DFT results

Calculations on the (110) surface of TaWMo2 (Fm-3m) (6.8 Å film) with PBE yield a density of states within about 0.2 eV of the Fermi energy of 1.108 states/eV per atom.
With PBEsol, we obtain for Ti2AlC MAX phase (P63/mmc) a density of states within about 0.2 eV of the Fermi energy of 0.335 states/eV per atom.
With r²SCAN, we obtain for a 4H hexagonal metallic silver(0001) slab (7.0 Å thin film) a density of states within about 0.2 eV of the Fermi energy of 0.286 states/eV per atom.
With r²SCAN, we obtain for the (100) face of Ag-Cu-Sn compound AgCu2Sn (Pmn21) (4.4 Å thin film) (remark: doubtful) a density of states within about 0.2 eV of the Fermi energy of 0.374 states/eV per atom.